Task: estimate the PBE0-D3(BJ)//ωB97X-D3(BJ) result for the gas-phase electron-impact dissociative ionization (InI<sub>3</sub>)2 + e⁻ → InI<sub>3</sub>⁺ + InI<sub>3</sub> + 2e⁻ (remark: not checked against measurements).
Answer: 0 K thermochemical limit for the reaction 10.15 eV

Task: estimate the CCSD(T)//ωB97X-D3(BJ) result for the gas-phase ion-pair formation e⁻ + SiHMeCl → SiMeCl⁺ + H⁻ + e⁻ (remark: not checked against measurements).
Answer: 0 K thermochemical limit for the reaction 10.32 eV

Q: What does ωB97M-V//ωB97X-D3(BJ) give for the gas-phase dissociative ionization e⁻ + Nb(OEt)4 → Nb(OEt)3⁺ + OEt + 2 e⁻ (remark: not checked against measurements; a structure keeps a stray imaginary mode)?
A: The 0 K thermochemical limit for the reaction is 9.38 eV.

Q: What does CCSD(T)//ωB97X-D3(BJ) give for the gas-phase dissociative ionization e⁻ + GaCl2(SMe) → GaCl2 + SMe⁺ + 2 e⁻ (remark: not checked against measurements)?
A: The 0 K thermochemical limit for the reaction is 12.56 eV.

Task: estimate the ωB97M-V//ωB97X-D3(BJ) result for the NbCl<sub>3</sub> + O⁻ channel of DEA to gaseous NbOCl<sub>3</sub> (remark: not checked against measurements; unsure, as CCSD(T) disagrees).
Answer: 0 K thermochemical limit for the reaction 5.83 eV

Task: estimate the ωB97M-V//ωB97X-D3(BJ) result for the electron-induced heterolytic cleavage InH(OH<sub>2</sub>) → In(OH<sub>2</sub>)⁺ + H⁻ in the gas phase (remark: not checked against measurements).
Answer: 0 K thermochemical limit for the reaction 6.89 eV

Q: What does PBE0-D3(BJ)//ωB97X-D3(BJ) give for the gas-phase ion-pair formation e⁻ + MoCl(NCMe)2 → Mo(NCMe)2⁺ + Cl⁻ + e⁻ (NCMe: acetonitrile) (remark: not checked against measurements)?
A: The 0 K thermochemical limit for the reaction is 4.79 eV.

Q: What does B2GP-PLYP-D3(BJ)//ωB97X-D3(BJ) give for the gas-phase reaction e + CF<sub>3</sub>SO<sub>3</sub>H → CF<sub>3</sub>SO<sub>3</sub> + H⁺ + 2e (parent molecule: trifluoromethanesulfonic acid) (remark: not checked against measurements)?
A: The 0 K thermochemical limit for the reaction is 18.21 eV.